First-principles data

## BiSn2Nb (C2/m, monoclinic)
r2SCAN+rVV10 results
computed energy gap: 0.00 eV

## Ti3Fe8O18 (C2/m, monoclinic)
hybrid DFT (HSE06) results
computed minimum vertical gap between the valence and conduction bands: 3.27 eV
ρ: 4.10 g/cm3
energy relative to competing phases: 57 meV/atom

## Ag3VO4 (Pnma), no spin
DFT (r2SCAN) results
computed minimum vertical gap between the valence and conduction bands: 1.46 eV

## AlZr2Se6 (R-3m)
r2SCAN+rVV10 results
remark: the magnetic order is undecided
site magnetic moment (max.): 0.27 Bohr magnetons
saturation magnetization: 0.05 T
magnitude of the spin polarization at the Fermi level: 65 %
min(E_non-FM) − EFM: 0.0 meV per magnetic atom

## Mn2GeC (P6_3/mmc, hexagonal)
DFT-PBEsol results
average volume per atom: 10.7 Å^3/atom

## Ni2Mn2H (010) (Cmce, orthorhombic)
DFT (r2SCAN) results
γ_surf: 1.45 J m-2

## CrMoTaC (P4/nmm, tetragonal)
DFT (r2SCAN) results
average volume per atom: 13.0 Å^3/atom

## YLiS2 (I-42d, tetragonal)
DFT (r2SCAN) results
total magnetic moment per atom: 0.00 μ_B/atom